{"formula": "InGaZnO4 (amorphous, low density, 5.24 g/cm³)", "case": "O atom (bonded to 3 In and 1 Zn; 3.80 Å from the defect) at an O vacancy holding one H (charge +1; as H on metal; the missing O was bonded to 2 In and 1 Zn; nearest metals In at 2.0 Å, In at 2.1 Å, Zn at 2.2 Å, Zn at 3.1 Å and Ga at 3.2 Å)", "xc": "DFT-r2SCAN", "remark": "not checked against measurements; a learned potential made the glass; without the cell's charged background, about 0.2 eV higher per unit of positive charge; with the core hole its sign may differ", "initial-state O 1s core-level binding energy shift relative to the O average in the defect-free film [eV]": -0.18, "O 1s binding energy shift in the initial-state approximation, relative to the same atom without the defect [eV]": 0.10}